Computed values

crystal	symmetry	functional	remark	heat of formation [eV per atom]
IrPtAl₂	#123	RPBE	doubtful: it includes the strain energy of another functional's geometry	-0.85
Au₄HfS₄	#121	MACE-MPA-0 (machine-learned potential)	-	-0.30
InAgO	#67	DFT-PBE	doubtful: it includes the strain energy of another functional's geometry	-0.27
Fe₂Co₅Ni	#123	DFT-PBE	doubtful: it includes the strain energy of another functional's geometry	0.05
Zr₃VO₈	#221	DFT-PBEsol	-	-3.07
Co2ZrSi6	I4/mmm	SevenNet-0 (machine-learned potential)	-	-0.42
Fe₂CoNi	#156	LAK	doubtful: it includes the strain energy of another functional's geometry	0.07
MnPtSb	#216	SCAN	doubtful: it includes the strain energy of another functional's geometry	-0.66